Simulation summary

According to DFT (r2SCAN), Ru [Fm-3m] (in tension along [111], other stresses relaxed) (remark: past the first instability in r2SCAN) has a transverse strain along [1-10] at 5% tensile strain of -0.8 %, a transverse strain along [1-10] at 7.5% tensile strain of -1.1 %, a transverse strain along [1-10] at 10% tensile strain of -1.4 %, a transverse strain along [1-10] at 12.5% tensile strain of -1.7 %, a transverse strain along [1-10] at 15% tensile strain of -2.0 % and a transverse strain along [1-10] at 17.5% tensile strain of -2.3 %.

According to DFT (r2SCAN), ordered Cd-for-Ga substitution (1 per 8 Ga sites) in AsGa [#216] (F-43m Ga7CdAs8 cell, zero net charge, [111] tensile loading, transverse and shear stresses relaxed) has a transverse strain perpendicular to the loading direction and to [1-10] at 1% tensile strain of -0.3 %, a transverse strain perpendicular to the loading direction and to [1-10] at 2.5% tensile strain of -0.6 %, a transverse strain perpendicular to the loading direction and to [1-10] at 5% tensile strain of -1.2 %, a transverse strain perpendicular to the loading direction and to [1-10] at 7.5% tensile strain of -1.6 %, a transverse strain perpendicular to the loading direction and to [1-10] at 10% tensile strain of -1.9 % and a transverse strain perpendicular to the loading direction and to [1-10] at 12.5% tensile strain of -2.1 %.

According to DFT (r2SCAN), SiC [P63mc] (4H polytype, in compression along [2-1-10], other stresses relaxed) (remark: past the first instability in r2SCAN) has an ε_trans (⊥ load, ⊥ [0001]) at ε_axial = −18% of 3.1 %, an ε_trans (⊥ load, ⊥ [0001]) at ε_axial = −20% of 4.1 %, an ε_trans (⊥ load, ⊥ [0001]) at ε_axial = −21% of 4.8 % and an ε_trans (⊥ load, ⊥ [0001]) at ε_axial = −22% of 5.3 %.

According to DFT (r2SCAN), an ordered alloy with Bi on 1 of 16 Si sites in Si [Fd-3m] (neutral Si15Bi cell of symmetry F-43m, in tension along [111], other stresses relaxed) has a transverse strain perpendicular to the loading direction and to [1-10] at 15% tensile strain of -2.0 %, a transverse strain perpendicular to the loading direction and to [1-10] at 16% tensile strain of -2.0 %, a transverse strain perpendicular to the loading direction and to [1-10] at 17.5% tensile strain of -2.0 % and a transverse strain perpendicular to the loading direction and to [1-10] at 20% tensile strain of -2.0 %.

According to DFT (r2SCAN), ordered In-for-Ga substitution (1 per 4 Ga sites) in GaN [#186] (WZ structure, P3m1 Ga3InN4 cell, charge state q = 0, In substituted on whole (0001) planes, tension ∥ [0001], other σij = 0) has a transverse strain perpendicular to the loading direction and to [2-1-10] at 1% tensile strain of -0.2 %, a transverse strain perpendicular to the loading direction and to [2-1-10] at 2.5% tensile strain of -0.5 %, a transverse strain perpendicular to the loading direction and to [2-1-10] at 5% tensile strain of -0.9 %, a transverse strain perpendicular to the loading direction and to [2-1-10] at 7.5% tensile strain of -1.2 %, a transverse strain perpendicular to the loading direction and to [2-1-10] at 10% tensile strain of -1.5 % and a transverse strain perpendicular to the loading direction and to [2-1-10] at 12.5% tensile strain of -1.6 %.

According to DFT (r2SCAN), AuAl2 [Fm-3m] (fluorite-type structure, in tension along [100], other stresses relaxed) (remark: past the first instability in r2SCAN) has a transverse strain along [010] at 17.5% tensile strain of -5.9 %, a transverse strain along [010] at 20% tensile strain of -6.5 %, a transverse strain along [010] at 22.5% tensile strain of -7.0 %, a transverse strain along [010] at 25% tensile strain of -7.5 %, a transverse strain along [010] at 27.5% tensile strain of -8.0 % and a transverse strain along [010] at 30% tensile strain of -8.3 %.

According to DFT (r2SCAN), CoSi2 [#225] (cubic fluorite, constant equitriaxial tension of 2 GPa plus stretching along [100], other σ components relaxed, Δσ and Δε taken from the equitriaxial state) (remark: run without spin, though a magnetic state lies lower at the highest stress; past the first instability in r2SCAN) has a transverse strain perpendicular to the loading direction and to [010] at 15% tensile strain of -4.8 %, a transverse strain perpendicular to the loading direction and to [010] at 17.5% tensile strain of -5.5 %, a transverse strain perpendicular to the loading direction and to [010] at 20% tensile strain of -6.0 %, a transverse strain perpendicular to the loading direction and to [010] at 22.5% tensile strain of -6.5 %, a transverse strain perpendicular to the loading direction and to [010] at 25% tensile strain of -6.9 % and a transverse strain perpendicular to the loading direction and to [010] at 27.5% tensile strain of -7.3 %.

According to DFT (r2SCAN), AsIn [#216] (tensile loading in the [110] direction, uniaxial stress state) has a transverse strain perpendicular to the loading direction and to [001] at 15% tensile strain of 0.4 %, a transverse strain perpendicular to the loading direction and to [001] at 17.5% tensile strain of 0.6 %, a transverse strain perpendicular to the loading direction and to [001] at 20% tensile strain of 0.7 %, a transverse strain perpendicular to the loading direction and to [001] at 22.5% tensile strain of 0.8 %, a transverse strain perpendicular to the loading direction and to [001] at 25% tensile strain of 0.8 % and a transverse strain perpendicular to the loading direction and to [001] at 27.5% tensile strain of 0.5 %.

According to DFT (r2SCAN), AlNi [#221] (constant hydrostatic P = −2 GPa, tension ∥ [111], other σij relaxed, σ and ε referenced to the state under P alone) has a transverse strain along [1-10] at 1% tensile strain of -0.2 %, a transverse strain along [1-10] at 2.5% tensile strain of -0.5 %, a transverse strain along [1-10] at 5% tensile strain of -1.0 %, a transverse strain along [1-10] at 7.5% tensile strain of -1.4 % and a transverse strain along [1-10] at 10% tensile strain of -1.9 %.

According to DFT (r2SCAN), Ta [#229] ([111] tensile test at a constant confining pressure of 4 GPa, other stresses relaxed, stress and strain measured from the hydrostatically compressed state) (remark: the structure may change to another form before the highest stress; past the first instability in r2SCAN) has a transverse strain along [1-10] at 22.5% tensile strain of -6.2 %, a transverse strain along [1-10] at 25% tensile strain of -6.7 %, a transverse strain along [1-10] at 27.5% tensile strain of -7.1 %, a transverse strain along [1-10] at 30% tensile strain of -7.5 %, a transverse strain along [1-10] at 32.5% tensile strain of -8.0 % and a transverse strain along [1-10] at 35% tensile strain of -8.4 %.

According to DFT (r2SCAN), ordered C-for-Al substitution (1 per 8 Al sites) in AlN [#186] (wurtzite phase, neutral Al7CN8 cell with P3m1 symmetry, under uniaxial tensile stress in the [0001] direction) (remark: run without spin, though a magnetic state lies lower at the highest stress) has a transverse strain perpendicular to the loading direction and to [2-1-10] at 8.4% tensile strain of -1.3 %.

At the DFT (r2SCAN) level, Ge [#227] ([100] tensile test at a constant confining pressure of 4 GPa, other stresses relaxed, stress and strain measured from the hydrostatically compressed state) shows a transverse strain along [010] at 1% tensile strain of -0.3 %, a transverse strain along [010] at 2.5% tensile strain of -0.7 %, a transverse strain along [010] at 5% tensile strain of -1.3 %, a transverse strain along [010] at 7.5% tensile strain of -1.9 %, a transverse strain along [010] at 10% tensile strain of -2.4 % and a transverse strain along [010] at 12.5% tensile strain of -2.8 %.

According to DFT (r2SCAN), W [Im-3m] (in tension along [111], other stresses relaxed) has a transverse strain along [1-10] at 15% tensile strain of -3.9 %, a transverse strain along [1-10] at 17.5% tensile strain of -4.4 %, a transverse strain along [1-10] at 20% tensile strain of -4.9 %, a transverse strain along [1-10] at 22.5% tensile strain of -5.3 %, a transverse strain along [1-10] at 25% tensile strain of -5.8 % and a transverse strain along [1-10] at 27.5% tensile strain of -6.4 %.

At the DFT (r2SCAN) level, ordered C-for-P substitution (1 per 8 P sites) in InP [#216] (F-43m In8P7C cell, zero net charge, [111] tensile loading, transverse and shear stresses relaxed) shows a transverse strain perpendicular to the loading direction and to [1-10] at 1% tensile strain of -0.3 %, a transverse strain perpendicular to the loading direction and to [1-10] at 2.5% tensile strain of -0.6 %, a transverse strain perpendicular to the loading direction and to [1-10] at 5% tensile strain of -1.2 %, a transverse strain perpendicular to the loading direction and to [1-10] at 7.5% tensile strain of -1.8 %, a transverse strain perpendicular to the loading direction and to [1-10] at 10% tensile strain of -2.1 % and a transverse strain perpendicular to the loading direction and to [1-10] at 12.5% tensile strain of -2.4 %.

According to DFT (r2SCAN), Rh [#225] (tensile loading in the [100] direction, uniaxial stress state) (remark: run without spin, though a magnetic state lies lower at the highest stress; past the first instability in r2SCAN) has a transverse strain along [010] at 12.5% tensile strain of -3.0 %, a transverse strain along [010] at 15% tensile strain of -3.6 %, a transverse strain along [010] at 17.5% tensile strain of -4.2 %, a transverse strain along [010] at 20% tensile strain of -4.7 %, a transverse strain along [010] at 22.5% tensile strain of -5.1 % and a transverse strain along [010] at 25% tensile strain of -5.5 %.

At the DFT (r2SCAN) level, Al2O3 [#167] (corundum prototype, [10-10] tensile test, uniaxial stress state) shows a transverse strain along [-12-10] at 1% tensile strain of -0.3 %, a transverse strain along [-12-10] at 2.5% tensile strain of -0.7 %, a transverse strain along [-12-10] at 5% tensile strain of -1.5 %, a transverse strain along [-12-10] at 7.5% tensile strain of -2.4 %, a transverse strain along [-12-10] at 8.8% tensile strain of -2.9 % and a transverse strain along [-12-10] at 10% tensile strain of -3.4 %.

According to DFT (r2SCAN), Ir [#225] (tensile loading in the [100] direction, uniaxial stress state) (remark: past the first instability in r2SCAN) has a transverse strain along [010] at 12.5% tensile strain of -2.8 %, a transverse strain along [010] at 15% tensile strain of -3.3 %, a transverse strain along [010] at 17.5% tensile strain of -3.8 %, a transverse strain along [010] at 20% tensile strain of -4.3 %, a transverse strain along [010] at 22.5% tensile strain of -4.7 % and a transverse strain along [010] at 25% tensile strain of -5.1 %.

According to DFT (r2SCAN), TiN [Fm-3m] (in tension along [110], other stresses relaxed) (remark: past the first instability in r2SCAN) has a transverse strain along [001] at 15% tensile strain of -2.8 %, a transverse strain along [001] at 17.5% tensile strain of -3.4 %, a transverse strain along [001] at 20% tensile strain of -3.8 %, a transverse strain along [001] at 22.5% tensile strain of -4.3 %, a transverse strain along [001] at 25% tensile strain of -4.8 % and a transverse strain along [001] at 27.5% tensile strain of -5.1 %.

At the DFT (r2SCAN) level, C [Fd-3m] (in tension along [211], other stresses relaxed) shows a transverse strain perpendicular to the loading direction and to [01-1] at 1% tensile strain of 0.0 %, a transverse strain perpendicular to the loading direction and to [01-1] at 2.5% tensile strain of -0.1 %, a transverse strain perpendicular to the loading direction and to [01-1] at 5% tensile strain of -0.2 %, a transverse strain perpendicular to the loading direction and to [01-1] at 7.5% tensile strain of -0.3 %, a transverse strain perpendicular to the loading direction and to [01-1] at 10% tensile strain of -0.4 % and a transverse strain perpendicular to the loading direction and to [01-1] at 12.5% tensile strain of -0.5 %.

At the DFT (r2SCAN) level, Al3Ta [#139] (D022 structure, in tension along [110], other stresses relaxed) shows a transverse strain perpendicular to the loading direction and to [001] at 15% tensile strain of -1.1 %, a transverse strain perpendicular to the loading direction and to [001] at 17.5% tensile strain of -1.1 %, a transverse strain perpendicular to the loading direction and to [001] at 20% tensile strain of -1.2 % and a transverse strain perpendicular to the loading direction and to [001] at 22.5% tensile strain of -1.3 %.

According to DFT (r2SCAN), GaP [#216] (tensile loading in the [100] direction, uniaxial stress state) has a transverse strain perpendicular to the loading direction and to [010] at 30% tensile strain of -4.4 %, a transverse strain perpendicular to the loading direction and to [010] at 32.5% tensile strain of -4.8 %, a transverse strain perpendicular to the loading direction and to [010] at 35% tensile strain of -5.2 % and a transverse strain perpendicular to the loading direction and to [010] at 37.5% tensile strain of -5.9 %.

At the DFT (r2SCAN) level, Nb [Im-3m] (in tension along [110], other stresses relaxed) (remark: the structure may change to another form before the highest stress; past the first instability in r2SCAN) shows a transverse strain along [001] at 45% tensile strain of -7.9 %.

At the DFT (r2SCAN) level, AlRu [#221] (tensile loading in the [110] direction, uniaxial stress state) (remark: run without spin, though a magnetic state lies lower at the highest stress) shows a transverse strain perpendicular to the loading direction and to [001] at 15% tensile strain of -2.2 %.

According to DFT (r2SCAN), MoSi2 [#139] (C11b structure, [100] tension at a constant hydrostatic pressure of 4 GPa, other stress components relaxed, stress and strain relative to the hydrostatic state) has a transverse strain along [010] at 1% tensile strain of -0.2 %, a transverse strain along [010] at 2.5% tensile strain of -0.6 %, a transverse strain along [010] at 5% tensile strain of -1.2 %, a transverse strain along [010] at 7.5% tensile strain of -1.7 %, a transverse strain along [010] at 10% tensile strain of -2.3 % and a transverse strain along [010] at 12.5% tensile strain of -2.8 %.

At the DFT (r2SCAN) level, MgO [#225] (tensile loading in the [110] direction, uniaxial stress state) (remark: past the first instability in r2SCAN) shows a transverse strain along [001] at 17.5% tensile strain of -4.9 %, a transverse strain along [001] at 20% tensile strain of -5.5 %, a transverse strain along [001] at 22.5% tensile strain of -6.0 %, a transverse strain along [001] at 25% tensile strain of -6.6 %, a transverse strain along [001] at 27.5% tensile strain of -7.1 % and a transverse strain along [001] at 30% tensile strain of -7.6 %.